DFT results

Q: What does ωB97X-D3(BJ) give for gaseous VCl3(NiPr2) (name: trichloro(diisopropylamido)vanadium)?
A: The shortest V-Cl distance (center to ligand) is 2.156 Å, the longest V-Cl distance (center to ligand) is 2.177 Å, the V-N distance is 1.765 Å, the smallest Cl-V-Cl angle is 108 degrees, the largest Cl-V-Cl angle is 116 degrees and the smallest Cl-V-N angle is 106 degrees.